Simulation summary

When the reactant complex of the gas-phase protolysis Sc(acac)3 + HI → Sc(acac)2I + Hacac (singlet; Hacac: acetylacetone (enol), acac: acetylacetonate) is calculated with PW6B95-D3(BJ)//ωB97X-D3(BJ) (remark: not checked against measurements), the H − H(separated reactants) at 298 K is -15.1 kJ mol⁻¹.
We ran PW6B95-D3(BJ)//ωB97X-D3(BJ) on the reactant complex of the gas-phase ligand exchange Cu(P(CH3)3)(acac) + Zn(C2H5)2 → Cu(P(CH3)3)(C2H5) + Zn(C2H5)(acac) (singlet; acac: acetylacetonate) (remark: not checked against measurements) and found that its H − H(separated reactants) at 298 K is -72.5 kJ mol⁻¹.
We ran r2SCAN-D4//ωB97X-D3(BJ) on an intermediate species in the vapor-phase ligand exchange of RuF5 with SiH2I2 producing RuF4I and SiH2FI (quartet, with both the old and the new bonds) (remark: not checked against measurements) and found that its H − H(separated reactants) at 298 K is -42.1 kJ mol⁻¹.
When the product complex of the gas-phase abstraction Ti(CH3CH(CH3)O)4 + OH → Ti(CH3CH(CH3)O)3(CH3C(CH3)O) + H2O (multiplicity = 2) is calculated with PW6B95-D3(BJ)//ωB97X-D3(BJ) (remark: not checked against measurements), the H − H(separated reactants) at 298 K is -143.9 kJ mol⁻¹.
When the entrance complex for the Ti(CH2)Cl3 + HCl abstraction channel of the gas-phase Cl + Ti(CH3)Cl3 reaction (multiplicity = 2) is calculated with PBE0-D3(BJ)//ωB97X-D3(BJ) (remark: not checked against measurements), the H − H(separated reactants) at 298 K is -51.6 kJ mol⁻¹.
We ran ωB97M-V//ωB97X-D3(BJ) on the reactant complex (RC) for the insertion reaction InCl3 + GeH2 → In(GeH2Cl)Cl2 in the gas phase (in the singlet electronic state) (remark: not checked against measurements) and found that its H − H(separated reactants) at 298 K is -118.4 kJ mol⁻¹.
We ran PBE0-D3(BJ)//ωB97X-D3(BJ) on the post-reactive complex for GaH(C2H5)2 + BH3 → GaH2(C2H5) + BH2CH2CH3 (ligand exchange, gas phase) (in the singlet electronic state) (remark: not checked against measurements) and found that its H − H(separated reactants) at 298 K is -165.0 kJ mol⁻¹.
When an intermediate of the gas-phase ligand exchange Rh(EtCp)(CO)2 + AlH3 → RhH(CO)2 + AlH2(EtCp) (singlet spin state, old bonds retained alongside the new) is calculated with r2SCAN-D4//ωB97X-D3(BJ) (remark: not checked against measurements), the H − H(separated reactants) at 298 K is -62.2 kJ mol⁻¹.
We ran ωB97M-V//ωB97X-D3(BJ) on the pre-reactive complex in the gas-phase reaction of AlF3 with CH3C(O)OH forming Al(CH3C(O)O)F2 and HF (in the singlet electronic state) (remark: not checked against measurements) and found that its H − H(separated reactants) at 298 K is -173.9 kJ mol⁻¹.
When the reactant complex of the gas-phase protolysis Ru(MeCp)2 + HCOOH → Ru(HCOO)(MeCp) + MeCpH (singlet; MeCpH: 1-methylcyclopentadiene) is calculated with ωB97M-V//ωB97X-D3(BJ) (remark: not checked against measurements), the H − H(separated reactants) at 298 K is -31.4 kJ mol⁻¹.
When the product complex of the gas-phase ligand exchange Hf(N(CH3)2)4 + AlH(CH3)2 → HfH(N(CH3)2)3 + Al(N(CH3)2)(CH3)2 (in the singlet electronic state) is calculated with PBE0-D3(BJ)//ωB97X-D3(BJ) (remark: not checked against measurements), the H − H(separated reactants) at 298 K is -158.9 kJ mol⁻¹.
When the reactant adduct in the vapor-phase protolysis step ReCl5 + CH3OH → Re(CH3O)Cl4 + HCl (spin triplet) is calculated with r2SCAN-D4//ωB97X-D3(BJ) (ωB97X-V for some structures) (remark: not checked against measurements; strong spin-orbit coupling is left out), the H − H(separated reactants) at 298 K is -73.2 kJ mol⁻¹.
We ran ωB97M-V//ωB97X-D3(BJ) on the reactant complex of the gas-phase protolysis Ni(tmeda)Cl2 + CH3CH(CH3)OH → Ni(CH3CH(CH3)O)(tmeda)Cl + HCl (triplet; tmeda: tetramethylethylenediamine) (remark: not checked against measurements) and found that its H − H(separated reactants) at 298 K is -64.9 kJ mol⁻¹.
When the reactant complex of the gas-phase abstraction Nb((CH3)3CN)(N(CH3)2)3 + OH → Nb((CH3)3CN)(CH3NCH2)(N(CH3)2)2 + H2O (multiplicity = 2) is calculated with PW6B95-D3(BJ)//ωB97X-D3(BJ) (remark: not checked against measurements), the H − H(separated reactants) at 298 K is -204.9 kJ mol⁻¹.
When an intermediate of the gas-phase ligand exchange Hf(N(CH3)2)4 + SiH2Cl2 → Hf(N(CH3)2)3Cl + SiH2ClN(CH3)2 (singlet spin state, old bonds retained alongside the new) is calculated with PBE0-D3(BJ)//ωB97X-D3(BJ) (remark: not checked against measurements), the H − H(separated reactants) at 298 K is -55.6 kJ mol⁻¹.
When the post-reactive complex for AlF3 + SnCl4 → AlClF2 + SnCl3F (ligand exchange, gas phase) (in the singlet electronic state) is calculated with PW6B95-D3(BJ)//ωB97X-D3(BJ) (remark: not checked against measurements), the H − H(separated reactants) at 298 K is -69.1 kJ mol⁻¹.
We ran r2SCAN-D4//ωB97X-D3(BJ) on the reactant complex of the gas-phase ligand exchange Ir(EtCp)(cod) + AlCl3 → Ir(cod)Cl + Al(EtCp)Cl2 (singlet; cod: 1,5-cyclooctadiene) (remark: not checked against measurements) and found that its H − H(separated reactants) at 298 K is -68.7 kJ mol⁻¹.
When the reactant complex of the gas-phase reaction Hf(CH3O)(MeCp)2(CH3) + HOSiH2OSiH2OH → Hf(OSiH2OSiH2OH)(MeCp)2(CH3) + CH3OH (singlet; path: proton relay through the neighboring OH; second reactant: a molecular model of a pair of neighbouring silanols; surface modeled: silica) is calculated with ωB97M-V//ωB97X-D3(BJ) (remark: not checked against measurements), the H − H(separated reactants) at 298 K is -58.6 kJ mol⁻¹.
When the post-reactive complex for HfHF3 + SiH4 → HfH2F2 + SiH3F (ligand exchange, gas phase) (in the singlet electronic state) is calculated with ωB97M-V//ωB97X-D3(BJ) (remark: not checked against measurements), the H − H(separated reactants) at 298 K is 65.0 kJ mol⁻¹.
We ran PW6B95-D3(BJ)//ωB97X-D3(BJ) on the reactant complex of the gas-phase abstraction Ru(CH2CHCHCH2)(PhEt) + NH2 → Ru(cyclo[C(CH2CH2)CHCHCHCHCH])(CH2CHCHCH2) + NH3 (doublet; PhEt: ethylbenzene) (remark: not checked against measurements) and found that its H − H(separated reactants) at 298 K is -19.2 kJ mol⁻¹.